Simulation summary

optB88-vdW//rev-vdW-DF2 predicts that the elementary step Ta(NH2)I3* → Ta(HI)(NH)I2* on the N termination of ε-TaN(10-11) (remark: the same calculation in rev-vdW-DF2 missed its lab check; the barrier may be far too high, as the path may not begin at the reactant's lowest pose; only an estimate, as no saddle converged) has an activation barrier from the adsorbed reactant of 1.78 eV.

r2SCAN on r2SCAN+rVV10 cells predicts that densified amorphous SiO2 (remark: the glass is a bond-switching model) has a static dielectric constant of 4.32 and an electronic dielectric constant of 2.33.

r2SCAN+rVV10 predicts that tantalum cluster (n = 3) on a bare TiC(100) substrate (remark: this method missed its lab check; reactions weren't searched for, so a lower one may exist) has an energy of a form that breaks surface bonds, relative to the lowest intact form of -0.31 eV.

DFT (r2SCAN) gives Co migration by the vacancy mechanism in Ir (Fm-3m) (on Ir's site, paired with a vacancy of Ir) a Bader charge of Co (at the transition state) of 0.53 e, a magnetic moment of Co (at the transition state) of 1.86 μB, a relaxation volume (at the transition state) of -5.0 Å³ and a shortest Co-Ir distance (at the transition state) of 2.37 Å.